First-principles data

PET-OMat-S (machine-learned potential) run on In₄AgHf₅ (P4/mmm) finished: second-order elastic constant C44 = 71.32 GPa, ν_H = 0.296, longitudinal sound speed in the polycrystalline material = 3.736 km/s, transverse elastic wave velocity in the polycrystal = 2.010 km/s, Debye temperature derived from elastic moduli = 241.3 K